Computed values

HSE06 hybrid DFT gives Zr at the Al position (Zr(Al)) in α-Al2O3 (charge 0, spin 1/2, about C1 symmetry, nucleus: Al with 6 O at 1.84 to 2.01 Å, 3.5 Å from the atom with the most spin) a quadrupole coupling constant CQ(²⁷Al) of -6.05 MHz, a ηQ of 0.32, a site spin magnetisation (Voronoi-cell integration) of 0.005 electrons, a Ns↑ − Ns↓ in the atom's PAW sphere of 0.003 electrons, a site-projected net spin of p character (PAW sphere) of 0.002 electrons and a d contribution to the site's PAW-sphere spin magnetisation of 0.001 electrons.

DD-PBE0 on HSE06 geometries predicts that a N self-interstitial (N(i)) in AlN (charge +1, spin 1, about Cs symmetry, nucleus: Al with 4 N at 1.86 to 1.90 Å, 4.43 Å from the atom with the most spin, mean of 2 alike) has a quadrupole coupling constant CQ(²⁷Al) of -2.63 MHz and a site spin magnetisation (Voronoi-cell integration) of 0.003 electrons.